Ta2MoWIr6Co6 (Imm2, #44) | DFT (PBEsol) | bulk modulus: 324 GPa
Nb8Ir (Fmmm, #69) | DFT (PBEsol) | bulk modulus: 206 GPa
Ba2CoN2 (C2/m, #12) | DFT (PBEsol) | bulk modulus: 44 GPa
Hf2Zr2Pt3Au (I4mm, #107) | PET-OMat-S (machine-learned potential) | bulk modulus: 121 GPa
Ba4Cu8TeSe7 (Pm, #6) | MACE-MPA-0 (machine-learned potential) | bulk modulus: 51 GPa
MnFe2Ni3 (P4/mmm) | DFT (PBEsol) | bulk modulus: 216 GPa
Sr2SnRuO6 (C2/m) | SevenNet-l3i5 (machine-learned potential) | bulk modulus: 156 GPa
Pd2AuZn (P4/mmm, #123) | r2SCAN meta-GGA | bulk modulus: 162 GPa
CoPt5 (Cmmm, #65) | MEAM (force field) | bulk modulus: 266 GPa
Sr2RuGa3 (P6_3/mmc, #194) | PET-OMAD-S (machine-learned potential) | bulk modulus: 52 GPa
Cu21SiGe2 (Immm, #71) | DFT (PBEsol) | bulk modulus: 163 GPa
VRhNiZn (P4mm, #99) | PET-OMat-S (machine-learned potential) | bulk modulus: 169 GPa